DFT results

Compound  Symmetry  Functional  Result
KCuNiF6  Ima2  r2SCAN+U  computed band gap 0.69 eV
FeRh3  P6_3/mmc  r2SCAN meta-GGA  bulk modulus 243 GPa
Ba3InSi  C2/m  r2SCAN meta-GGA  nearest neighbours (Si–Si) 2.54 Å; nearest neighbours (Ba–Si) 3.35 Å; nearest neighbours (Ba–In) 3.59 Å
Ce6BiS12  R-3  r2SCAN+rVV10  site moments (Ce) 0.58 μB